DFT results

With r2SCAN, we obtain for a Zn atom (neighbours O at 1.89, 1.90 and 2.04 Å; nearest metal In at 2.83 Å; 1.87 Å from the defect) at an O vacancy (charge +1; the missing O was bonded to 1 In, 1 Ga and 1 Zn; nearest metals Zn at 1.9 Å, In at 2.1 Å, Ga at 2.1 Å, Ga at 3.1 Å and Zn at 3.7 Å) in low-density a-InGaZnO$_4$ (ρ = 4.75 g/cm³) (remark: not checked against measurements; a learned potential made the glass; the isotropic part lacks core polarization; this form is never the stable one in HSE06) a ⁶⁷Zn isotropic hf coupling of 66.3 MHz, a ⁶⁷Zn HFC tensor principal value of least magnitude of 60.3 MHz, an intermediate-magnitude principal value of the ⁶⁷Zn hyperfine tensor of 61.4 MHz and a largest-magnitude principal component of the zinc-67 hyperfine interaction of 77.2 MHz.